Simulation summary

Q: What does PBE0-D3(BJ)//ωB97X-D3(BJ) give for the reactant complex of the gas-phase reaction MoOCl4 + Si(NH2)(OSiH3)3 → Mo(NHSi(OSiH3)3)(OH)Cl4 (singlet; second reactant: a molecular model of an amino group on oxide; surface modeled: silicon oxynitride) (remark: not checked against measurements)?
A: The enthalpy at 298 K relative to the separated reactants is -59.0 kJ/mol.

Q: What does HSE06 on r2SCAN geometries give for an O atom (bonded to 2 In, 1 Ga and 1 Zn; to 3 In and 1 Ga without the defect; 3.57 Å from the defect) at interstitial H (charge -1; as a hydroxyl; nearest metals Ga at 2.3 Å, In at 2.5 Å, In at 2.5 Å, In at 2.8 Å and Ga at 2.9 Å) in non-crystalline In–Ga–Zn oxide with [In]:[Ga]:[Zn] = 3:1:1 (remark: such values missed their lab check; a learned potential made the glass; it may ionize in a larger cell; metals trap two of the electrons, and in HSE06 such forms are almost never as stable as charge +1; includes a lasting rearrangement of the glass)?
A: The quadrupole coupling C_Q of ¹⁷O is 1.87 MHz.

Q: What does PBE0-D3(BJ)//ωB97X-D3(BJ) give for dissociative electron attachment to gas-phase ZrF4(OH2) yielding ZrF3(OH2)⁻ + F (remark: not checked against measurements)?
A: The thermochemical threshold energy at 0 K is 5.94 eV.

Q: What does PBE0-D3(BJ)/SMD//B3LYP-D4 give for peracetic acid (PAA) oxidation of the Si–Si bond of the Si model cluster Si(SiH3)F2–SiH3 in aqueous solution (3 more waters included explicitly, 1 mol dm⁻³ etchant, oxidation proceeds stepwise) (remark: this method missed its lab check; the change with temperature is unreliable)?
A: The log10 of the Eyring rate per bond in s⁻¹ (80 °C, 1 mol/L of etchant) is 4.5.

Q: What does ωB97X-D3(BJ) give for the gas-phase reaction Hf(N(CH3)2)3Cp + C6H5OH → Hf(OC6H5)(N(CH3)2)2Cp + HN(CH3)2 (second reactant: a molecular model of a phenolic hydroxyl; surface modeled: an oxidised carbon mask, or a resist)?
A: The reaction entropy at 298 K and 1 bar is -7.4 J/(mol K) and the zero-point contribution to the reaction enthalpy is 2.2 kJ/mol.

Q: What does transition-state theory on r2SCAN+rVV10 give for the reaction [C2H3O2]* + Ru(dmbd)(CO)3 → [C2H3O2]Ru(dmbd)(CO)2* + CO (Ru(dmbd)(CO)3 = tricarbonyl(2,3-dimethylbutadiene)ruthenium) at a full inhibitor layer of acetic acid (bound by AcOH → C2H3O2* + ½ H2; 6.7 per nm²) on bare copper(111) (cell footprint 1.48 nm², gas pressure set to 10 Pa) (remark: not checked against measurements; an unconfirmed saddle; with estimated vibrations)?
A: The Arrhenius activation energy of the reaction from the adsorbed state (250 °C) is 2.01 eV, the log10 of the prefactor of the reaction from the adsorbed state in s⁻¹ (250 °C) is 11.1, the log10 of the rate constant of the reaction from the adsorbed state in s⁻¹ (250 °C) is -8.3, the log10 of the reverse rate constant in s⁻¹ (250 °C) is 8.7 and the log10 of the reaction probability per collision (250 °C) is -23.6.

Q: What does r2SCAN+rVV10 give for a single Ru adatom on one layer of pseudomorphic Ag on Ru(0001) (remark: the added element's arrangement is assumed)?
A: The distance to the nearest Ag atom (at the easiest hop's saddle) is 2.65 Å, the height above the clean surface's outermost atom (at the easiest hop's saddle) is 2.13 Å, the Bader charge (at the easiest hop's saddle) is 0.19 e and the magnitude of its Hirshfeld spin moment (at the easiest hop's saddle) is 2.87 μB.

Q: What does hybrid DFT (HSE06) give for wurtzite-type AlN doped with zinc on 8.33% of the cation sites and oxygen on 8.33% of the anion sites (zero stress, single Al44Zn4N44O4 SQS, monodomain state) (remark: the same calculation in r2SCAN+rVV10 missed its lab check)?
A: The piezoelectric constant d33 is 5.3 pm/V, the piezoelectric constant d31 is -2.2 pm/V, the piezoelectric constant d15 is -2.8 pm/V and the piezoelectric constant d33,f of a clamped film (along c) is 4.01 pm/V.

Q: What does r2SCAN + Boltzmann transport with a constant relaxation time give for the silver antimonide Ag3Sb (Pmmn) (r2SCAN-relaxed structure, a < c < b) (remark: this method missed its lab check on Hall coefficients for a constant mean free path; a component's sign depends on the scattering that is assumed)?
A: The ordinary weak-field Hall coefficient at 295 K (negative if electron-like) (field along a) is -21.7 ×10⁻¹⁰ m³/C, the ordinary weak-field Hall coefficient at 295 K (negative if electron-like) (field along b) is -0.372 ×10⁻¹⁰ m³/C, the ordinary weak-field Hall coefficient at 295 K (negative if electron-like) (field along c) is -2.91 ×10⁻¹⁰ m³/C and the ordinary weak-field Hall coefficient at 295 K (negative if electron-like) (averaged over directions) is -8.32 ×10⁻¹⁰ m³/C.

Q: What does HSE06 on r2SCAN geometries give for an O atom (bonded to 4 In at 2.09 to 2.25 Å) in amorphous In2O3 (pristine structure from quench run 4) (remark: such values missed their lab check; a learned potential made the glass)?
A: The quadrupole coupling C_Q of ¹⁷O is -2.74 MHz.

Q: What does rev-vdW-DF2 give for the transition state for C diffusion into Pd(111) (1.7 × 10¹⁴ C atoms/cm², between the preferred adsorption site and the preferred site up to 2.15 Å below the surface)?
A: The largest displacement of a host atom is 0.26 Å and the strain energy of the host lattice is 0.58 eV.

Task: estimate the ωB97M-V//ωB97X-D3(BJ) result for the gas-phase ion-pair formation e⁻ + BCl2(dmae) → BCl(dmae)⁺ + Cl⁻ + e⁻ (dmae: 2-dimethylaminoethoxo) (remark: not checked against measurements).
Answer: thermochemical threshold energy at 0 K 5.84 eV